[rVV10] C4H16Cl6N2Pt [Immm], at 8 GPa (remark: doubtful): direction-averaged hole mass m_h (harmonic mean) = 3.281 mₑ
[rev-vdW-DF2] SrAlGeH [P3m1]: direction-averaged hole mass m_h (harmonic mean) = 1.170 mₑ
[r²SCAN+D3(BJ)] C12H14N4O2 [P2_1/c] (remark: doubtful): direction-averaged hole mass m_h (harmonic mean) = 6.721 mₑ
[AM05] NaMgSbI6 [P312]: direction-averaged hole mass m_h (harmonic mean) = 1.211 mₑ
[revTPSS] 21R-SiC [R3m], at 6 GPa: direction-averaged hole mass m_h (harmonic mean) = 0.633 mₑ; vs observed: SiC (4H, P63mc) at ambient pressure: hole mass = 1 m_e (density-of-states)
[N12] CdZn3S3Te [R3m]: direction-averaged hole mass m_h (harmonic mean) = 0.357 mₑ, Hill shear modulus = 27.51 GPa, E_VRH = 72.26 GPa, single-crystal elastic constant C11 = 110.0 GPa, single-crystal elastic constant C12 = 48.10 GPa
[PBEsol] GaAl2P2As [P3m1]: direction-averaged hole mass m_h (harmonic mean) = 0.239 mₑ
[rVV10] HfSHCl [R3m]: direction-averaged hole mass m_h (harmonic mean) = 0.897 mₑ, Hill shear modulus = 26.36 GPa, E_VRH = 66.69 GPa, single-crystal elastic constant C11 = 168.6 GPa, single-crystal elastic constant C12 = 49.93 GPa